Within r2SCAN+rVV10 with HSE06 band edges, cubic gallium nitride (110) on top of cubic indium antimonide (110) is found to have a valence band lineup (GaN measured from InSb) of -1.85 eV and a conduction band lineup (GaN measured from InSb) of 0.940 eV. cubic erbium antimonide (100) on cubic rubidium hydride (100) was studied in r2SCAN+rVV10 (remark: this method failed a lab check: work of separation), where its work of interfacial separation equals 0.516 J m⁻².